Simulation summary

With LAK on r2SCAN geometries, we obtain for InP (F-43m) with C on 1.56% of the P sites (3.1×10²⁰ cm⁻³) (periodic array of neutral dopants, at the undoped r2SCAN+rVV10 lattice, no spin-orbit coupling) (remark: the same calculation in HSE06 missed its lab check) a calculated doping-induced change in the separation of the host-like conduction and valence band edges of -0.069 eV.

Calculations on the reaction MoO2(acac)2(g) + 4 NH3(g) → Mo(s) + 4 HCN(g) + 6 CO(g) + 11 H2(g) (acac: acetylacetonate) with ωB97M(2) with measured sublimation enthalpies (remark: the same calculation in ωB97M-V missed its lab check) yield an enthalpy change of the reaction at 298 K of 13.83 eV.

With transition-state theory on rev-vdW-DF2//r2SCAN+rVV10, we obtain for tetrakis(tert-butoxo)hafnium adsorbed on a full inhibitor layer of trimethoxy(propyl)silane (bound by Si(nPr)(OMe)3 → SiC6H15O3* + ½ H2; 1.9 per nm²), less one molecule per cell, on clean (0001) surface of ruthenium (slab cell with a surface area of 1.57 nm²) (remark: not checked against measurements; with estimated vibrations) an E_a(molecular desorption, 250 °C) in the Arrhenius rate law of 0.89 eV, a decadic logarithm of the molecular desorption rate constant in s⁻¹ at 150 °C of 10.1 and a decadic logarithm of the molecular desorption rate constant in s⁻¹ at 250 °C of 12.2.

Calculations on gaseous ZrF4(OMe2) (name: (dimethyl ether)tetrafluorozirconium) with ωB97M-V without VV10//ωB97X-D3(BJ) (remark: not checked against measurements) yield an α_iso (static, electronic) of 9.98 Å^3.

With r2SCAN+rVV10, we obtain for a fully strained (unrelaxed in-plane) epitaxial Ir layer on Nb(110) (3-layer film) a work function of 5.61 eV, a shortest distance between the first layer and substrate Nb atoms of 2.65 Å, an atoms-in-molecules (AIM) charge per atom of the first layer of -0.55 e, a size of the outermost atomic layer's Hirshfeld spin moment, per atom of 0.00 μ_B and a first moment of the top layer's d-projected DOS relative to E_F of -1.92 eV.

With RPBE//r2SCAN+rVV10, we obtain for initially bare amorphous InGaZnO4, after replacing 0.9 O per nm² by S (1.16 nm² cell) (remark: one patch of a glass that a learned potential made) a ΔE_vac vs. the unmodified surface (referenced to the potential deep in the slab) of 0.09 eV.

With r2SCAN (VASP), we obtain for substitutional B on the C site at the (111) intrinsic stacking fault in cubic C (Fd3̄m, No. 227) (net charge -1, measured from its energy on the bulk site) (remark: not checked against measurements) a site energy ΔE in a hexagonal (ABA) stacking environment, 0.3 Å from the central plane of the planar defect of -0.103 eV, a site energy ΔE in a hexagonal (ABA) stacking environment, 1.8 Å from the central plane of the planar defect of -0.071 eV, a site energy at 2.3 Å from the fault center (cubic stacking) of -0.030 eV, a site energy at 3.9 Å from the fault center (cubic stacking) of 0.001 eV and a site energy at 10.1 Å from the fault center (cubic stacking) of 0.000 eV.

With RPBE-D3//r2SCAN+rVV10, we obtain for PCl₃/Si(100)-(2×1) with OH and H on opposite ends of each dimer and every OH on the same side of the row (coverage 0.85 per nm², reacted: split into PCl2 (on Si) and Cl (on Si), 1 P-Cl bond opened) (remark: not checked against measurements; other products may be lower) a reactive adsorption energy from the gas (negative if exothermic) of -0.97 eV.

With HSE06 + Boltzmann transport with a constant mean free path, we obtain for cubic LuPb₃ (Pm3̄m, No. 221) (DFT-r2SCAN optimised crystal structure) (remark: the same calculation in r2SCAN missed its lab check) a Hall carrier concentration n_H at 295 K (from the magnitude of the mean R_H) of 2.50 ×10²² cm⁻³ and a ratio of Hall mobility to mean free path (in nm) at 295 K of 2.55 cm²/(V s).

Calculations on a missing silicon atom paired with the hydrogen interstitial in tetragonal HfSiO₄ (I4₁/amd, No. 141) (charge -3, C1 but nearly Cs symmetry, atom: the defect's H, with 1 O as neighbours) with r2SCAN meta-GGA yield a highest single-atom vibrational wavenumber with all other atoms frozen of 3330 1/cm, an Einstein wavenumber along the intermediate principal axis (all other atoms fixed) of 1025 1/cm and a ν̃_E (softest axis, all other atoms fixed) of 480 1/cm.

With HSE06 on r2SCAN geometries, we obtain for an O atom (bonded to 1 In, 1 Ga and 2 Zn at 1.80 to 2.31 Å) in amorphous multicomponent oxide with In, Ga and Zn cations in a mole ratio of 2:2:1 (non-defective cell, melt-quench realization 8) (remark: such values missed their lab check; a learned potential made the glass) a ¹⁷O C_Q of -3.54 MHz.

Calculations on the band of the antisymmetric N-C stretch of CH3 bonded to N (mixed with the skeletal bend at Si bonded to C, two N and O; rock of CH3 bonded to N; one mode per cell) at the reacting site after the step O-H* + SiMe2(NMe2)2 → O-SiMe(NMe2)2* + CH4 on amorphous SiO₂ with a surface OH density of 4.1 nm⁻² (A_cell = 1.5 nm²) with r2SCAN+rVV10 (remark: not checked against measurements; one small patch, and a learned potential made the glass; the product may have lower forms) yield an IR intensity per cell from the dynamic dipole normal to the surface of 39 km/mol.

With TASK on r2SCAN geometries, we obtain for heavily gallium-doped 3C-SiC (F-43m, doping concentration 1.8×10²¹ cm⁻³, 3.7% C-site substitution) (periodic neutral impurities, r2SCAN lattice of the undoped host, spin-orbit coupling neglected) (remark: not checked against measurements; the valence band edge is ill-defined) a calculated mean energy of the second-lowest majority-spin impurity band in the gap (above the valence band edge) of 1.13 eV, a calculated bottom of the second-lowest majority-spin impurity band in the gap (above the valence band edge) of 0.74 eV, a calculated top of the second-lowest majority-spin impurity band in the gap (above the valence band edge) of 1.52 eV, a filling of the second-lowest majority-spin impurity band in the gap of 97 %, a share on Ga of the second-lowest majority-spin impurity band in the gap of 31 % and a contribution of the neighbors of Ga to the second-lowest majority-spin impurity band in the gap of 24 %.

Calculations on heavily beryllium-doped GaN (P63mc, 2.78% of the gallium replaced, 1.2×10²¹ dopant atoms/cm³) (periodic neutral impurities, r2SCAN lattice of the undoped host, spin-orbit coupling neglected) with HSE06 on r2SCAN geometries (remark: this method missed its lab check) yield a calculated band-gap change ΔE_g for jellium hole doping of the pure host to the same carrier concentration of -0.039 eV, an increase in the absorption threshold energy on adding the same number of holes to the undoped host in jellium of 0.274 eV, a m*_opt (undoped host + jellium, same hole concentration) of 1.27 m₀ and an unscreened plasma energy of the pristine host with as many holes and a uniform compensating background charge of 1.15 eV.

With r2SCAN meta-GGA, we obtain for nitrogen substituting for oxygen paired with the hydrogen interstitial in beta-Ga₂O₃ (charge 0, at a 3-fold site of O, Cs symmetry, atom: the defect's H, with 1 N as neighbours) an on-site force constant along the stiffest axis (all other atoms fixed) of 35.7 eV/Å², a second-largest eigenvalue of the single-atom Hessian (all other atoms frozen) of 5.32 eV/Å², a smallest eigenvalue of the on-site force-constant matrix with all other atoms held fixed of 5.06 eV/Å² and a harmonic zero-point energy difference (H minus D) of 97 meV.

Calculations on non-polar orthorhombic (Pbcn) Hf0.5Zr0.5O2 with Ga on 6.25% of the cation sites and F on 3.12% of the anion sites (stress-free, one quasi-random Hf15Zr15Ga2O62F2 cell) with r2SCAN+rVV10 yield a mean Bader net atomic charge on gallium of 2.05 e, a mean Bader net atomic charge on hafnium of 2.74 e, a mean Bader net atomic charge on zirconium of 2.70 e, a mean Bader net atomic charge on oxygen of -1.36 e and a mean Bader net atomic charge on fluorine of -0.81 e.

With rev-vdW-DF2, we obtain for BH₂F* on Ir(211) (remark: a bond is so stretched that an adsorbate may be little more than its pieces; some starts fell apart, so it may be short-lived) a d(B_ads–Ir_surf), shortest of 2.19 Å, a d(H_ads–Ir_surf), shortest of 1.66 Å, a length of the B–H bond in the adsorbed state of 1.21 Å and a length of the B–F bond in the adsorbed state of 1.42 Å.

With PBE0-D3(BJ)//ωB97X-D3(BJ), we obtain for the gas-phase ion-pair formation e⁻ + Si(nPr)(OMe)3 → Si(nPr)(OMe)2⁺ + OCH3⁻ + e⁻ (remark: not checked against measurements) a thermochemical onset at 0 K of 9.37 eV.

With r2SCAN+rVV10, we obtain for the reaction Y* + TMEDA(g) → Y(TMEDA)* (TMEDA = tetramethylethylenediamine) at a top Y atom (originally bonded to 8 F) on YF₃(010) surface (A = 1.66 nm² per surface cell) (remark: not checked against measurements) a reaction energy of the ligand's uptake of -1.37 eV.

Calculations on NiAl (CsCl prototype), Σ3 (112)[11̄0] symmetric tilt grain boundary, Cl on Al site (lowest-energy site, one solute atom per 0.80 nm²) with r2SCAN meta-GGA yield a r_min(Cl–Ni) measured from the solute of 2.32 Å, a r_min(Cl–Al) measured from the solute of 2.51 Å, a Q_Bader(Cl solute) of -0.82 e and a Cl solute Voronoi volume of 13.1 Å^3.

With harmonic transition-state theory on optB88-vdW//rev-vdW-DF2, we obtain for dissociation of adsorbed CH₂CCH₂ into CH₂CCH* and H* on Al-terminated θ-CuAl₂(001) (remark: the same calculation in rev-vdW-DF2 missed its lab check on barriers; the surface itself rearranges) a log10(k_f/s⁻¹) at 200 °C of 1.1, a log10(k_f/s⁻¹) at 300 °C of 3.2, a log10(k_f/s⁻¹) at 400 °C of 4.7, a log10 of the reverse reaction rate per site in s⁻¹ at unit coverages and 300 °C of 3.5 and a log10 γ at 300 °C, γ = reaction probability per gas-surface collision of 0.0.

With transition-state theory with Eckart tunneling on r2SCAN-D4//ωB97X-D3(BJ), we obtain for the gas-phase reaction NH3 + Si(OCH3)(OSiH3)3 → CH3OH + Si(NH2)(OSiH3)3 (second reactant: a molecular model of a methoxy group; surface modeled: silica) (remark: not checked against measurements) a log₁₀[k_∞(100 °C)/(cm³ molec⁻¹ s⁻¹)] of -33.4, a log₁₀[k_∞(200 °C)/(cm³ molec⁻¹ s⁻¹)] of -29.5, a log₁₀[k_∞(300 °C)/(cm³ molec⁻¹ s⁻¹)] of -26.9 and a log₁₀[k_∞(400 °C)/(cm³ molec⁻¹ s⁻¹)] of -25.1.

Calculations on the fragmentation of adsorbed Ni(CH₂CHCH₂)₂ into Ni(CH₂CHCH₂) and CH₂CHCH₂ adspecies on Si-terminated NiSi₂(111) with rev-vdW-DF2 yield a r(Ni···C) of the scissile bond in the transition structure of 2.82 Å, an imaginary frequency of the transition state (magnitude, rigid slab) of 72 1/cm, a q_ads(TS), net Bader charge of -1.20 e and a zero-point vibrational energy correction to the forward reaction barrier of 0.00 eV.

With HSE06-D3(BJ)//r2SCAN+rVV10, we obtain for the reaction Te (adatom) + Ge (top layer) → Te (top layer) + Ge (adatom) (incorporation of an adatom) on clean Si(001)-2×1, with its top layer of Ge (2.36 nm² cell) (remark: includes a rearrangement of the surface; its k-points omit Γ, so the gap may be too wide) a calculated gap of the thin slab with its surface states (with Te in the top layer, and the Ge atom that it displaced as an adatom nearby) of 1.09 eV, a highest occupied level of the slab (with Te in the top layer, and the Ge atom that it displaced as an adatom nearby, relative to vacuum) of -5.28 eV and a lowest unoccupied level of the slab (with Te in the top layer, and the Ge atom that it displaced as an adatom nearby, relative to vacuum) of -4.19 eV.

With rev-vdW-DF2//r2SCAN+rVV10, we obtain for the reaction 1/2 O2(g) → O(surface) on O adsorbed on clean Al(100), coverage 9.4 nm⁻² (A = 1.27 nm² per surface cell) (remark: r2SCAN+rVV10 missed its lab check; a rebuilt layer, which a real surface needn't reach) an average reaction energy from zero to this coverage of -4.81 eV and an incremental reaction energy, averaged from 6.3 per nm² up to this coverage of -5.01 eV.

With ωB97M-V//ωB97X-D3(BJ), we obtain for the gas-phase dissociation Ru(PhEt)(C4H6)⁺ → Ru(PhEt) + 1,3-C4H6⁺ (PhEt: ethylbenzene, ligand: butadiene) (remark: not checked against measurements) a dissociation energy at 0 K of 6.06 eV.

Calculations on the reaction SiCl2(g) → SiCl2* (addition to dangling bonds; one Si atom bonds to the bare site) at a bare Si atom on otherwise H-covered 4H-SiC(0001) (a neighbouring Si bears H, 0.98 nm² cell) with r2SCAN+rVV10 (remark: this method missed its lab check on barriers; no saddle was found) yield an E_act, measured from the start of the reaction coordinate of 0.00 eV.

Calculations on gaseous SiH3(SMe)⁻ (doublet, in loosely held pieces, anion of: (methanethiolato)silane) with ωB97X-D3(BJ) (remark: the ion is at best metastable) yield a net atomic charge of silicon in the Hirshfeld scheme of 0.09 e and a Hirshfeld ρ_s(Si) of 0.00.

With harmonic transition-state theory on r2SCAN+rVV10//rev-vdW-DF2, we obtain for the reaction H2* + F* → HF* + H* on Mo/N-terminated β-Mo2N(001) (remark: the same calculation in rev-vdW-DF2 missed its lab check on barriers) a 200 °C forward rate constant per site at unit coverages, log10(k/s⁻¹) of -0.2, a 300 °C forward rate constant per site at unit coverages, log10(k/s⁻¹) of 2.3, a 400 °C forward rate constant per site at unit coverages, log10(k/s⁻¹) of 4.1 and a log10 of the reverse reaction rate per site in s⁻¹ at unit coverages and 300 °C of 11.9.

Calculations on the reaction O(surface) + 2 HBr(g) → 2 Br(surface) + H2O(g) on originally bare MgO(100) in which 2.8 O per nm² were replaced by 2 Br apiece (A = 1.41 nm² per surface cell) with r2SCAN+rVV10 (remark: not checked against measurements; a rebuilt layer, which a real surface needn't reach) yield an average reaction energy from zero to this coverage of -1.06 eV and an incremental reaction energy, averaged from 0.7 per nm² up to this coverage of -1.09 eV.

With scalar-relativistic ωB97M-V, we obtain for an isolated pair of neutral B and K atoms (lowest electronic state found, classical scattering by the repulsive part of the potential, by centre-of-mass energy) (remark: not checked against measurements) a σ_m at 100 eV of 2.06 Å², a σ_m at 300 eV of 1.04 Å², a σ_m at 1000 eV of 0.403 Å² and a σ_m at 3000 eV of 0.150 Å².

With a collision-limit estimate on ωB97M-V//PBE0-D3(BJ), we obtain for the gas-phase reaction In(SH)3 → In(SH)2 + SH (remark: not checked against measurements) a log10(k∞,max/s⁻¹) at 200 °C of -15.4, a log10(k∞,max/s⁻¹) at 300 °C of -9.5 and a log10(k∞,max/s⁻¹) at 400 °C of -5.4.